| compound | case | theory | Wiberg bond order from Ti to the ligand's alcohol O | minimum Wiberg bond order between Ti and a carboxyl O of the ligand | largest Wiberg bond index between Ti and a carboxyl O of the ligand | smallest WBI between Ti and coordinated OH⁻ | maximum Ti–OH Wiberg bond index | Ti–OH2 Wiberg bond index |
|---|---|---|---|---|---|---|---|---|
| [Ti(C6H5O7)(OH)2(H2O)]⁻(aq) | distorted octahedral, singlet, ligand bound by 1 alcohol O and 2 carboxyl O, protonated at carboxyl O; ligand, in any protonation state: citrate | ωB97M-V/SMD//B3LYP-D4 with no outer waters | 0.88 | 0.30 | 0.45 | 0.91 | 0.98 | 0.30 |